First-principles data

Cs2PdS2 (Cmc2_1, orthorhombic) was studied in PBEsol (remark: without LO-TO splitting), where its highest optical phonon frequency at Γ equals 320 1/cm.

Within PBEsol, Fe3GaAl2 (P4/mmm, tetragonal) (remark: without LO-TO splitting) is found to have a highest optical phonon frequency at Γ of 345 1/cm.

PdAsO4 (I4_1md, tetragonal) was studied in SevenNet-0 (machine-learned potential) (remark: without LO-TO splitting), where its highest optical phonon frequency at Γ equals 632 1/cm.

Within PBEsol, Ti2RuAu (P4/mmm, tetragonal) (remark: without LO-TO splitting) is found to have a highest optical phonon frequency at Γ of 303 1/cm.

FeCo4Ni (P3m1, trigonal) was studied in MEAM (force field) (remark: without LO-TO splitting), where its highest optical phonon frequency at Γ equals 300 1/cm.

Within MACE-MPA-0 (machine-learned potential), Pd3Te (I-4, tetragonal) (remark: without LO-TO splitting) is found to have a highest optical phonon frequency at Γ of 174 1/cm.

Within rVV10, Hf2SSe3 (Pmn2_1, orthorhombic) (remark: without LO-TO splitting) is found to have a highest optical phonon frequency at Γ of 284 1/cm.

Within PBEsol, RhCu5 (R32, rhombohedral) (remark: without LO-TO splitting) is found to have a highest optical phonon frequency at Γ of 265 1/cm.

Within PET-OMat-S (machine-learned potential), NiCu8 (I4/mmm) (remark: without LO-TO splitting) is found to have a highest optical phonon frequency at Γ of 230 1/cm.

Within PET-OMat-S (machine-learned potential), Sr4IrAu (P4/mmm, tetragonal) (remark: without LO-TO splitting) is found to have a highest optical phonon frequency at Γ of 142 1/cm.

Within PBEsol, AgCuF3 (Pnma, orthorhombic) (remark: without LO-TO splitting) is found to have a highest optical phonon frequency at Γ of 419 1/cm.

Within PET-MAD-S 1.6 (machine-learned potential), Ba2MgS2I2 (I4/mmm, tetragonal) (remark: without LO-TO splitting) is found to have a highest optical phonon frequency at Γ of 338 1/cm.